fcc Rh Σ9 (221)[1-10] symmetrical tilt grain boundary with Sn impurity, one impurity atom per 0.87 nm² | r2SCAN meta-GGA (remark: not checked against measurements; the host has moments that may be an artifact) | surface segregation energy from a substitutional site in bulk Rh, solute at its most stable site on either fracture surface (negative if bound) -1.72 eV